DFT results

Task: estimate the r²SCAN+rVV10 result for RbInS₂ (space group I4/mcm, no. 140) (element: In).
Answer: field gradient Vzz at In -6.65 10²¹ V/m², asymmetry η of the gradient at In 0.00, quadrupole coupling of ¹¹⁵In 124.17 MHz and frequency of ¹¹⁵In's highest NQR line 20.70 MHz